Calculated properties

Within HSE06 ΔSCF, an added Sb atom (bonded to 1 O at 1.96 Å and 2 Ge at 2.63 Å; at the Si0.75Ge0.25/SiO2 interface at the channel's lower face) at a Si dangling bond (backed by two Ge and one O) with Sb in place of the Si (charge 0; at the Si0.75Ge0.25/SiO2 interface at the channel's lower face) in a stack of HfO2/SiO2 on strained Si0.75Ge0.25(001) with the in-plane lattice constant of Si (remark: atoms' shifts narrowly missed their lab check; one small model of the interface; the alloy is an ordered stand-in) is found to have a Sb 3d binding energy measured from the Si0.75Ge0.25 valence-band maximum minus that of gaseous SbH3 measured from the vacuum level of -7.01 eV. An added Sb atom (bonded to 3 Si at 2.55 to 2.65 Å and 1 Hf at 3.34 Å; 0.3 Å into the Si from the interface) at a Si dangling bond (backed by three Si) with Sb in place of the Si (charge 0; 0.3 Å into the Si from the interface) in a stack of HfO2 on Si(001) was studied in HSE06 ΔSCF (remark: atoms' shifts narrowly missed their lab check; one small model of the interface), where its difference of the Sb 3d binding energy from that of gaseous SbH3 (the solid's counted from the valence band maximum of Si, and the gas's from the vacuum level) equals -7.99 eV.